Calculated properties

With HSE06-D3(BJ)//r2SCAN+rVV10 with a CCSD(T) cluster correction, we obtain for the etch step (*O)3Si(OH) + H2O(g) + NH3(g) → (*O)2Si(OH)2 + *OH + NH3(g) (H2O breaking the Si-O back bond, with NH3 as the proton's relay) on α-cristobalite SiO2(101) slab terminated by 4.9 single Si–OH groups per nm² of surface (lateral cell size: 1.63 nm²) (remark: not checked against measurements; a better way to the gas may need less) a desorption energy of the gas-phase product of 0.55 eV.

With HSE06-D3(BJ)//r2SCAN+rVV10, we obtain for the reaction GeH4(g) + Cl* → GeH3* + HCl(g) (exchange with a surface group; the two bonds swap partners) at a surface Si atom on (110) face of silicon capped with chlorine atoms (1.25 nm² simulation cell) (remark: not checked against measurements; includes a rearrangement after desorption; includes the strain of a crowded layer) an E_des of the gaseous product of -2.25 eV.

Calculations on the etch step (*Si)2GeF2 + HF(g) + H2O(g) → (*Si)GeF3 + *SiH + H2O(g) (HF breaking the Ge-Si back bond, with H2O as the proton's relay; once the site has reacted with 1 HF) on Si0.5Ge0.5(100)(2×1) with one H per dimer atom (Ge site with initial d(Ge–F) = 1.74, 1.76 Å and d(Ge–Si) = 2.39, 2.39 Å, 1.22 nm² supercell) with r2SCAN+rVV10 (remark: not checked against measurements; a better way to the gas may need less; one random arrangement of the alloy) yield a desorption energy (E_des) of the gas-phase product of 0.42 eV.

Calculations on the reaction H* + H* → H2(g) (recombinative desorption; both atoms leave one Ge atom) with both atoms from the first of two neighbouring top atoms that aren't dimerised (GeH-H and GeH-H) on H-terminated Ge(001)-(2×1) under −1.5% in-plane strain (2.48 nm² simulation cell) with r2SCAN+rVV10 (remark: not checked against measurements; includes a rearrangement after desorption) yield an E_des of the gaseous product of -0.15 eV.

Calculations on the ligand transfer F* + SiCl2(CH3)2 → Cl* + SiFCl(CH3)2, which hands Cl to a top Hf atom (originally bonded to 5 F and 3 O) on fluorinated m-HfO2(-111), F areal density 18.3 × 10¹⁴ cm⁻² (in-plane supercell area: 1.31 nm2) with rev-vdW-DF2//r2SCAN+rVV10 (remark: not checked against measurements; includes a rearrangement after desorption; the ligand ends on another atom; the starting site has a lower form; the surface is metastable, as it has a lower form) yield a desorption energy (E_des) of the gas-phase product of -0.82 eV.

With r2SCAN+rVV10, we obtain for the etch step *AlCl2 + *Cl → AlCl3(g) (the Al is an adatom, and takes Cl from the terrace) on RuAl(110) with 4.0 Cl per nm² on its terrace (1.00 nm² cell) (remark: not checked against measurements; r2SCAN+rVV10's magnetism here may be an artefact) a desorption energy (E_des) of the gas-phase product of 2.37 eV and a desorption energy of the gas-phase product from its most stable adsorbed configuration found of 2.59 eV.

With rev-vdW-DF2//r2SCAN+rVV10, we obtain for the reaction N-H* + Hf(NEtMe)4 → N-Hf(NEtMe)3* + HNEtMe (first ligand exchange) on β-Si3N4(0001) terminated with 6.0 NH2 and 6.0 NH groups per nm² (1.50 nm² simulation cell) (remark: not checked against measurements; includes a rearrangement after desorption) an E_des of the gaseous product of -0.24 eV.

Calculations on the etch step *PtF5 + *F → PtF6(g) (the Pt is an adatom, and takes F from the terrace) on Pt(111) + 8.4 F nm⁻² (terrace) (in-plane supercell area: 1.07 nm2) with RPBE//r2SCAN+rVV10 (remark: not checked against measurements; its electronic state is in doubt; the open-shell product is less sure) yield a desorption energy (E_des) of the gas-phase product of 0.64 eV.

Calculations on the reaction O-H* + Hf(NMe2)4 → O-Hf(NMe2)3* + HNMe2 (first ligand exchange) on 4H-SiC(0001), with one OH on each top Si atom (0.98 nm² simulation cell) with r2SCAN+rVV10 (remark: not checked against measurements; includes a rearrangement after desorption; on the hexagonally stacked one of this polytype's two terraces; other bonds change too) yield an E_des of the gaseous product of -0.46 eV.

With ωB97M-V//r2SCAN+rVV10, we obtain for the reaction O-H* + ZrCp(NMe2)3 → O-Zr(C5H5)(NMe2)2* + HNMe2 (first ligand exchange) on hydroxylated m-ZrO2(001), OH_br density = 7.5 nm⁻² (br = bridging) (1.07 nm² simulation cell) (remark: not checked against measurements; includes a rearrangement after desorption) an E_des of the gaseous product of -0.21 eV.

With HSE06-D3(BJ)//r2SCAN+rVV10, we obtain for the etch step *Ga + *AsH + HF(g) + HF(g) → *Ga-F + *AsH-H + HF(g) (HF splitting its H-F bond over Ga and AsH, with a second HF as the proton's relay) on GaAs(110), with one OH on each top Ga and one H on each top As (in-plane supercell area: 1.35 nm2) (remark: not checked against measurements; a better way to the gas may need less; the surface is metastable, as it has a lower form) a desorption energy (E_des) of the gas-phase product of 0.54 eV.

Calculations on the etch step *Ti + *OH + HCl(g) → *Ti-Cl + H2O(g) (HCl turning OH into H2O; once the site has reacted with 1 HCl) on clean rutile TiO2(110) surface (in-plane supercell area: 1.15 nm2) with HSE06-D3(BJ)//r2SCAN+rVV10 (remark: not checked against measurements; a better way to the gas may need less; sensitive to the slab's thickness) yield a desorption energy (E_des) of the gas-phase product of 1.86 eV.

With HSE06-D3(BJ)//r2SCAN+rVV10, we obtain for the reaction O-H* + Ta(NtBu)(NEt2)3 → O-Ta(NtBu)(NEt2)2* + HNEt2 (first ligand exchange) on amorphous InGaZnO4 with 6.9 OH per nm² (1.16 nm² cell) (remark: not checked against measurements; includes a rearrangement after desorption; one patch of a glass that a learned potential made) an E_des of the gaseous product of -0.19 eV.

Calculations on the ligand transfer F* + CCl4 → Cl* + CFCl3, which hands Cl to a top Ga atom (originally bonded to 3 F and 2 O) on fluorinated β-Ga2O3(010) with 11.6 F/nm² (in-plane supercell area: 1.37 nm2) with RPBE//r2SCAN+rVV10 (remark: not checked against measurements; includes a rearrangement after desorption; the ligand ends on another atom; the surface is metastable, as it has a lower form) yield a desorption energy (E_des) of the gas-phase product of -0.98 eV.

With RPBE//r2SCAN+rVV10, we obtain for the etch step *RuOF + *F → RuOF2(g) (the Ru is an adatom, and takes F from the terrace) on Ru(0001) + 1.0 F nm⁻² (terrace) (in-plane supercell area: 1.01 nm2) (remark: not checked against measurements; the open-shell product is less sure) a desorption energy (E_des) of the gas-phase product of 2.97 eV.

Calculations on the reaction Ru(cymene)(chd) → Ru(cymene)* + chd (Ru(cymene)(chd) = (1,3-cyclohexadiene)(p-cymene)ruthenium) on amorphous Al2O3 with 7.2 OH/nm² (1.11 nm² periodic slab model) with ωB97M-V//r2SCAN+rVV10 (remark: not checked against measurements; one patch of a glass that a learned potential made; other bonds change too; the adsorbed product is no minimum; the slab has a lower form) yield a product desorption energy of 1.01 eV.